Calculations on Pm-3m TiRu(110) on Im-3m Mo(110) with r2SCAN+rVV10 yield a work of separation of 6.07 J/m², a shortest distance across of 2.69 Å and a contact potential of -0.151 eV.